We ran ωB97X-D3(BJ) on gaseous SrF2⁺ (doublet, cation of: strontium difluoride) and found that its net atomic charge of strontium in the Hirshfeld scheme is 1.37 e, its Hirshfeld (stockholder) charge of each F atom is -0.19 e, its Hirshfeld spin density on Sr is -0.01 and its Hirshfeld spin population ρ_spin of each F is 0.50. When gaseous Sr(C5Me5)2⁻ (doublet, anion of: bis(pentamethylcyclopentadienyl)strontium) is calculated with ωB97X-D3(BJ) (remark: more diffuse functions might bind the anion more), the net atomic charge of strontium in the Hirshfeld scheme is 0.29 e, the Hirshfeld charge on each pentamethylcyclopentadienyl ligand is -0.64 e, the Hirshfeld spin density on Sr is 0.58 and the Hirshfeld spin population on each pentamethylcyclopentadienyl ligand is 0.20. We ran ωB97X-D3(BJ) on gaseous SrBr (name: strontium monobromide) and found that its net atomic charge of strontium in the Hirshfeld scheme is 0.45 e, its net atomic charge of bromine in the Hirshfeld scheme is -0.45 e, its Hirshfeld spin density on Sr is 0.97 and its Hirshfeld spin density on Br is 0.03. When gaseous SrMe2⁻ (doublet, anion of: dimethylstrontium) is calculated with ωB97X-D3(BJ), the net atomic charge of strontium in the Hirshfeld scheme is 0.10 e, the Hirshfeld charge q(CH3) of each methyl ligand is -0.55 e, the Hirshfeld spin density on Sr is 0.93 and the unpaired spin population on each methyl ligand from Hirshfeld analysis is 0.04.